{"compound": "In2GaAlN4", "space_group": "Amm2", "system": "-0.5% uniaxial strain along [100]", "method": "AK13", "median energy of the optical transitions [eV]": 7.241}
{"compound": "SiC2N4", "space_group": "Pn-3m", "system": "+2.4% biaxial strain in the (111) plane", "method": "SevenNet-0 (machine-learned potential)", "energy relative to the unstrained cell [meV/atom]": -8.521, "mean in-plane stress, positive in tension [GPa]": -0.665}